Simulation summary

Ag$_2$TeO$_5$ [Cc] was studied in r²SCAN, where its volume equals 13.6 Å³ per atom.